Simulation summary

tetragonal V5Se4 (I4/m, no. 87), Si_{V} defect (12-fold site), 6.67% Si-doped by PBEsol+DMFT => largest persistent d-electron local moment in the paramagnet 0.348 Bohr magnetons, largest instantaneous d-electron local moment 1.895 Bohr magnetons
tetragonal MnCoSe2 (P-4m2, no. 115), isolated sheet, 2-layer stack by PBEsol+DMFT => largest persistent d-electron local moment in the paramagnet 2.748 Bohr magnetons, largest instantaneous d-electron local moment 3.213 Bohr magnetons
orthorhombic TiWAg3Al3 (Pmmm, no. 47) by PBEsol+DMFT => largest persistent d-electron local moment in the paramagnet 0.307 Bohr magnetons, largest instantaneous d-electron local moment 1.710 Bohr magnetons, quasiparticle mass renormalisation 1.114
L12-ordered CoPt3, Ga_{Pt} defect, 16.7% Ga-doped by PBEsol+DMFT => largest persistent d-electron local moment in the paramagnet 1.542 Bohr magnetons, largest instantaneous d-electron local moment 1.860 Bohr magnetons
orthorhombic Sr2Cu3O5 (Cmmm, no. 65) by PBEsol+DMFT => largest persistent d-electron local moment in the paramagnet 0.342 Bohr magnetons, largest instantaneous d-electron local moment 0.907 Bohr magnetons
layered LiMoO2 (R-3m, no. 166) by PBEsol+DMFT => largest persistent d-electron local moment in the paramagnet 0.139 Bohr magnetons, largest instantaneous d-electron local moment 1.623 Bohr magnetons
monoclinic TiV3O8 (Pm, no. 6) by PBEsol+DMFT => largest persistent d-electron local moment in the paramagnet 0.959 Bohr magnetons, largest instantaneous d-electron local moment 1.588 Bohr magnetons
hexagonal TaCrGaC (P-6m2, no. 187), W_{Ta} defect, 1 of 8 replaced by PBEsol+DMFT => largest persistent d-electron local moment in the paramagnet 1.062 Bohr magnetons, largest instantaneous d-electron local moment 2.230 Bohr magnetons